Computed values

formula; space group; case; theory; remark; cell spin magnetic moment [Bohr magnetons]; maximum local spin moment [Bohr magnetons]
rhombohedral RhTe6Cl3; R-3c, No. 167; S_{Cl}, 1 out of 12; DFT-LDA; doubtful; 0.024; 0.002
triclinic Na2CaP2O7; P-1, No. 2; Ge_{P} (site 2 of 2), 1 out of 8; r2SCAN+D3(BJ)-ATM; -; 1; 0.722
orthorhombic copper chromium oxide CuCrO2; Cmcm, No. 63; Vac_{Cr}^0, periodic cell with 32 atoms; r²SCAN; -; 2; 2.555
rhombohedral CaB2GeO6; R-3, No. 148; Ga_{Ge}, 1 out of 4; HLE16; -; 1.001; 0.092